Simulation summary

With PET-MAD (a learned potential, grain ang: 18, relaxed ang: 12), we obtain for variant 2 of the Ru (11-24) GB an E_GB of 1.78 J/m^2 and a grain-boundary free volume of 0.231 angstrom.